Q: What does r²SCAN give for cubic Ga12La4Pd (space group Im-3m)?
A: The mean net atomic charge of La from Bader analysis is 1.31 e, the mean net atomic charge of Pd from Bader analysis is -0.75 e and the mean net atomic charge of Ga from Bader analysis is -0.37 e.

Task: estimate the r2SCAN+U+rVV10 result for orthorhombic CuF11Rh2 (space group Iba2).
Answer: mean net atomic charge of Cu from Bader analysis 1.48 e, mean net atomic charge of Rh from Bader analysis 2.14 e and mean net atomic charge of F from Bader analysis -0.52 e

Task: estimate the r²SCAN result for tetragonal Co2PdPtSi2 (space group P4mm).
Answer: mean net atomic charge of Co from Bader analysis -0.30 e, mean net atomic charge of Pd from Bader analysis -0.29 e, mean net atomic charge of Pt from Bader analysis -0.79 e and mean net atomic charge of Si from Bader analysis 0.84 e

Q: What does r²SCAN give for TaWIr2 (space group P4/mmm)?
A: The mean net atomic charge of Ta from Bader analysis is 1.45 e, the mean net atomic charge of W from Bader analysis is 0.71 e and the mean net atomic charge of Ir from Bader analysis is -1.08 e.

Task: estimate the r²SCAN result for trigonal Ir2O6Y (space group P-31m).
Answer: mean net atomic charge of Y from Bader analysis 2.33 e, mean net atomic charge of Ir from Bader analysis 1.92 e and mean net atomic charge of O from Bader analysis -1.03 e

Q: What does r²SCAN give for cubic FeGeRuTa (space group F-43m)?
A: The mean net atomic charge of Ta from Bader analysis is 1.19 e, the mean net atomic charge of Fe from Bader analysis is -0.06 e, the mean net atomic charge of Ru from Bader analysis is -0.96 e and the mean net atomic charge of Ge from Bader analysis is -0.18 e.

Q: What does r2SCAN+U give for orthorhombic BaCoF5 (space group P212121)?
A: The mean net atomic charge of Ba from Bader analysis is 1.77 e, the mean net atomic charge of Co from Bader analysis is 1.98 e and the mean net atomic charge of F from Bader analysis is -0.75 e.

Q: What does r2SCAN+U give for rhombohedral Co3MgNiO8 (space group R-3m)?
A: The mean net atomic charge of Mg from Bader analysis is 1.77 e, the mean net atomic charge of Ni from Bader analysis is 1.39 e, the mean net atomic charge of Co from Bader analysis is 1.65 e and the mean net atomic charge of O from Bader analysis is -1.01 e.

Q: What does r2SCAN+rVV10 give for monoclinic Br6K2Rb3Tl (space group C2/m)?
A: The mean net atomic charge of Rb from Bader analysis is 0.83 e, the mean net atomic charge of K from Bader analysis is 0.84 e, the mean net atomic charge of Tl from Bader analysis is 0.67 e and the mean net atomic charge of Br from Bader analysis is -0.81 e.

Task: estimate the r²SCAN result for orthorhombic B4Mo2NbW (space group Amm2).
Answer: mean net atomic charge of Nb from Bader analysis 1.26 e, mean net atomic charge of W from Bader analysis 0.76 e, mean net atomic charge of Mo from Bader analysis 0.66 e and mean net atomic charge of B from Bader analysis -0.84 e

Task: estimate the r²SCAN result for orthorhombic AuBaInSn2 (space group Imm2).
Answer: mean net atomic charge of Ba from Bader analysis 1.29 e, mean net atomic charge of Au from Bader analysis -1.08 e, mean net atomic charge of In from Bader analysis 0.15 e and mean net atomic charge of Sn from Bader analysis -0.18 e

Task: estimate the r2SCAN+rVV10 result for orthorhombic Cu2RbSe4Ta (space group Ama2).
Answer: mean net atomic charge of Rb from Bader analysis 0.84 e, mean net atomic charge of Cu from Bader analysis 0.34 e, mean net atomic charge of Ta from Bader analysis 1.71 e and mean net atomic charge of Se from Bader analysis -0.81 e

Task: estimate the r²SCAN result for Ba2LaCu5S6 (space group C2/m).
Answer: mean net atomic charge of Ba from Bader analysis 1.47 e, mean net atomic charge of La from Bader analysis 1.84 e, mean net atomic charge of Cu from Bader analysis 0.41 e and mean net atomic charge of S from Bader analysis -1.14 e

Task: estimate the r²SCAN result for tetragonal AuGaSc2 (space group P4/mmm).
Answer: mean net atomic charge of Sc from Bader analysis 1.54 e, mean net atomic charge of Au from Bader analysis -1.66 e and mean net atomic charge of Ga from Bader analysis -1.41 e

Q: What does r²SCAN give for tetragonal Au3InMg4Sr2 (space group P-4m2)?
A: The mean net atomic charge of Sr from Bader analysis is 1.39 e, the mean net atomic charge of Mg from Bader analysis is 1.41 e, the mean net atomic charge of Au from Bader analysis is -2.41 e and the mean net atomic charge of In from Bader analysis is -1.20 e.

Q: What does r²SCAN give for Ru2ZnP (space group Cmcm)?
A: The mean net atomic charge of Ru from Bader analysis is -0.13 e, the mean net atomic charge of Zn from Bader analysis is 0.37 e and the mean net atomic charge of P from Bader analysis is -0.11 e.

Q: What does r²SCAN give for Na2Mg3F8 (space group C2/m)?
A: The mean net atomic charge of Na from Bader analysis is 0.91 e, the mean net atomic charge of Mg from Bader analysis is 1.79 e and the mean net atomic charge of F from Bader analysis is -0.90 e.

Q: What does r2SCAN+rVV10 give for rhombohedral I2NaRb (space group R-3m)?
A: The mean net atomic charge of Rb from Bader analysis is 0.81 e, the mean net atomic charge of Na from Bader analysis is 0.87 e and the mean net atomic charge of I from Bader analysis is -0.84 e.

Task: estimate the r2SCAN+U result for triclinic Cr9O32P8 (space group P-1).
Answer: mean net atomic charge of Cr from Bader analysis 1.82 e, mean net atomic charge of P from Bader analysis 3.87 e and mean net atomic charge of O from Bader analysis -1.48 e

Task: estimate the r²SCAN result for monoclinic InNb2Ti2 (space group C2/m).
Answer: mean net atomic charge of Ti from Bader analysis 0.81 e, mean net atomic charge of Nb from Bader analysis -0.30 e and mean net atomic charge of In from Bader analysis -1.02 e

Task: estimate the r²SCAN result for rhombohedral Ge2Na6Pt (space group R-3m).
Answer: mean net atomic charge of Na from Bader analysis 0.76 e, mean net atomic charge of Pt from Bader analysis -1.53 e and mean net atomic charge of Ge from Bader analysis -1.50 e

Q: What does r²SCAN give for orthorhombic Al3Ga4Mg (space group Pmma)?
A: The mean net atomic charge of Mg from Bader analysis is 1.56 e, the mean net atomic charge of Ga from Bader analysis is -0.72 e and the mean net atomic charge of Al from Bader analysis is 0.44 e.

Task: estimate the r²SCAN result for orthorhombic La2Pd3Si (space group Pmm2).
Answer: mean net atomic charge of La from Bader analysis 1.59 e, mean net atomic charge of Pd from Bader analysis -0.98 e and mean net atomic charge of Si from Bader analysis -0.23 e

Task: estimate the r2SCAN+rVV10 result for monoclinic C10H12La2O16 (space group P21/c).
Answer: mean net atomic charge of La from Bader analysis 2.34 e, mean net atomic charge of H from Bader analysis 0.27 e, mean net atomic charge of C from Bader analysis 1.23 e and mean net atomic charge of O from Bader analysis -1.27 e

Q: What does r²SCAN give for Li3Ni3Sn2 (space group R3m)?
A: The mean net atomic charge of Li from Bader analysis is 0.84 e, the mean net atomic charge of Ni from Bader analysis is -0.59 e and the mean net atomic charge of Sn from Bader analysis is -0.38 e.

Q: What does r²SCAN give for tetragonal Mg4Rh3 (space group I4/mmm)?
A: The mean net atomic charge of Mg from Bader analysis is 1.53 e and the mean net atomic charge of Rh from Bader analysis is -2.04 e.

Task: estimate the r2SCAN+rVV10 result for Cs3P7 (space group P41).
Answer: mean net atomic charge of Cs from Bader analysis 0.79 e and mean net atomic charge of P from Bader analysis -0.34 e

Q: What does r²SCAN give for tetragonal MnMo3V4 (space group P4/mmm)?
A: The mean net atomic charge of V from Bader analysis is 0.63 e, the mean net atomic charge of Mo from Bader analysis is -0.67 e and the mean net atomic charge of Mn from Bader analysis is -0.49 e.

Task: estimate the r2SCAN+rVV10 result for triclinic C15H18O4S (space group P-1).
Answer: mean net atomic charge of C from Bader analysis 0.17 e, mean net atomic charge of H from Bader analysis 0.06 e, mean net atomic charge of O from Bader analysis -1.22 e and mean net atomic charge of S from Bader analysis 1.39 e

Q: What does r²SCAN give for Pd3Pt2Cu4 (space group C2/m)?
A: The mean net atomic charge of Pd from Bader analysis is -0.11 e, the mean net atomic charge of Pt from Bader analysis is -0.47 e and the mean net atomic charge of Cu from Bader analysis is 0.32 e.

Task: estimate the r²SCAN result for rhombohedral Al4Ge2LaNi (space group R-3m).
Answer: mean net atomic charge of La from Bader analysis 1.49 e, mean net atomic charge of Ni from Bader analysis -3.59 e, mean net atomic charge of Al from Bader analysis 1.65 e and mean net atomic charge of Ge from Bader analysis -2.25 e

Task: estimate the r²SCAN result for Y2ScMg6 (space group P6/mmm).
Answer: mean net atomic charge of Y from Bader analysis 0.72 e and mean net atomic charge of Sc from Bader analysis 0.46 e